Computed values

crystal & space group & theory & result \\
\hline
ZnCd$_5$S$_5$Se & P3m1 & PBEsol & mean atomic volume 24.3 A^3/atom \\
Nb4Au3 & P6/mmm & PBEsol+SOC & average DOS within approximately ±0.4 eV of the Fermi level 0.943 states/eV per atom \\